Simulation summary

| Compound | Symmetry | Method | Result |
|---|---|---|---|
| CdZn<sub>3</sub>Ga<sub>4</sub>Sb<sub>4</sub>Te<sub>4</sub> | Pm | r2SCAN+rVV10 | bulk modulus B<sub>0</sub> 52 GPa |
| Re8Al9Ge7 | P4mm | DFT-r2SCAN | bulk modulus B<sub>0</sub> 206 GPa |
| ordered Sn<sub>0.5</sub>Si<sub>0.5</sub>I<sub>4</sub> (210) | P2<sub>1</sub>3 | r2SCAN+rVV10 | surface formation energy 0.11 J/m² |
| Rb<sub>4</sub>NaVWO<sub>4</sub>F<sub>8</sub> | Pmm2 | r2SCAN+rVV10 | self-trapping energy E<sub>ST</sub> of a hole 1.13 eV; hole polaron level depth (ε<sub>pol</sub> − E<sub>VBM</sub>) 2.78 eV |